First-principles data

ordered In0.8Al0.2P0.8Sb0.2 [Imm2, orthorhombic]
functional: r²SCAN
volume: 26.2 Å³ per atom